Calculated properties

Compound  System  Theory  Remark  IIR per cell (E ⊥ surface) [km/mol]
α-cristobalite SiO2(101) with 4.9 single silanols per nm²  band of the Si-O stretch of OH bonded to Si (mixed with the bend of OH bonded to Si; motion of the slab's own bonds; 5 modes per cell) at the reacting site before the step O-SiMe3* + Sn(NMe2)4 → O-Sn(NMe2)3* + SiMe3(NMe2) (earlier: SiMe3(NMe2) binds at O-H and loses NMe2 as HNMe2), 1.6 nm² cell  r2SCAN+rVV10  not checked against measurements  380